Crystal  Symmetry  Case  Theory  Result
SiO₂  Ama2  +1% biaxial strain parallel to (100)  DFT (PBEsol)  maximum distance from Si to its first-shell neighbors 1.621 Å; strain perpendicular to the (100) plane -0.099 %
Li₆SiMoO₈  Pm  -1.5% biaxial strain parallel to (001)  DFT (PBE)  maximum distance from Si to its first-shell neighbors 1.665 Å; strain perpendicular to the (001) plane 0.993 %